DFT results

H2O2 adsorbate on Si–CH3-functionalized α-cristobalite SiO2(101) (Si–CH3: 4.9 nm⁻²), molecularly adsorbed at 0.61 per nm²
functional: RPBE-D3//r²SCAN+rVV10
remark: not checked against measurements
adsorption energy, defined as E(adsorbate/surface) − E(surface) − E(free adsorbate): -0.40 eV

Ir(EtCp)(cod) adsorbed on Ir(111) precovered with 1.2 (EtCp) per nm², 1.61 nm² cell, cod: 1,5-cyclooctadiene
functional: rev-vdW-DF2
remark: this method missed its lab check on clean surfaces
energy of adsorption (negative = exothermic): -1.33 eV

TiCl4/AlN(10-10)-(NH2,H) with one NH2 on every top Al and one H on every top N, molecularly adsorbed at 1.08 per nm²
functional: rev-vdW-DF2//r²SCAN+rVV10
remark: not checked against measurements
adsorption energy, defined as E(adsorbate/surface) − E(surface) − E(free adsorbate): -1.39 eV

CO2 adsorbed on bare W(110), coverage 0.88 per nm², intact
functional: rev-vdW-DF2
remark: the same calculation in r2SCAN+rVV10 missed its lab check; at best metastable, as a reacted form is lower in r2SCAN+rVV10
adsorption energy, defined as E(adsorbate/surface) − E(surface) − E(free adsorbate): -1.62 eV

Ru(EtCp)2 adsorbed on bare bixbyite In2O3(111), molecularly adsorbed at 0.56 per nm²
functional: HSE06-D3//r²SCAN+rVV10
remark: not checked against measurements
adsorption energy, defined as E(adsorbate/surface) − E(surface) − E(free adsorbate): -1.45 eV

SiH3(NiPr2) on amorphous InGaZnO4 with 6.9 OH/nm², molecularly adsorbed at 0.86 per nm²
functional: HSE06-D3//r²SCAN+rVV10
remark: not checked against measurements; one small patch, and a learned potential made the glass; the surface is metastable, as it has a lower form
adsorption energy, defined as E(adsorbate/surface) − E(surface) − E(free adsorbate): -0.99 eV

C2H4 adsorbed on Al-terminated θ-CuAl2(001) precovered with 10.9 O per nm², 1.46 nm² cell
functional: optB88-vdW//rev-vdW-DF2
remark: the same calculation in rev-vdW-DF2 missed its lab check on clean surfaces; the surface itself rearranges; the layer rearranges into a higher form than its reference, and a lower one may exist; the layer has a lower arrangement that the search missed; may include a further rebuilding of the surface
energy of adsorption (negative = exothermic): -0.87 eV
shift in adsorption energy vs. the clean surface (positive if weaker): 0.36 eV

TaCl5 on amorphous Al2O3 with 7.2 OH/nm², molecularly adsorbed at 0.90 per nm²
functional: r²SCAN+rVV10
remark: not checked against measurements; one small patch, and a learned potential made the glass; the surface is metastable, as it has a lower form; a bond of the surface opens
adsorption energy, defined as E(adsorbate/surface) − E(surface) − E(free adsorbate): -2.13 eV

NiCp2 adsorbed on Si(100)-(2×1), with one OH and one H on each dimer, and every OH on the same side of the row, coverage 0.85 per nm², intact
functional: RPBE-D3//r²SCAN+rVV10
remark: not checked against measurements; at best metastable, as a reacted form is lower in r2SCAN+rVV10
adsorption energy, defined as E(adsorbate/surface) − E(surface) − E(free adsorbate): -0.53 eV

MoO2Cl2 adsorbed on bare wurtzite ZnO(10-10), coverage 0.75 per nm², intact
functional: rev-vdW-DF2//r²SCAN+rVV10
remark: not checked against measurements; partly dissociated, with a bond stretched by over 18%; at best metastable, as a reacted form is lower in r2SCAN+rVV10
adsorption energy, defined as E(adsorbate/surface) − E(surface) − E(free adsorbate): -2.37 eV

cyclo[CH2CH2CH2CHCH] adsorbed on Si-terminated tetragonal MoSi2(112)
functional: rev-vdW-DF2
remark: this method missed its lab check
energy of adsorption (negative = exothermic): -1.38 eV
energy of formation from CH4(g) and H2(g): 3.43 eV

Si2Cl6 adsorbed on amorphous Si3N4 with 4.3 NH2 and 4.3 NH per nm², molecularly adsorbed at 0.86 per nm²
functional: rev-vdW-DF2//r²SCAN+rVV10
remark: not checked against measurements; one small patch, and a learned potential made the glass; the surface is metastable, as it has a lower form
adsorption energy, defined as E(adsorbate/surface) − E(surface) − E(free adsorbate): -0.94 eV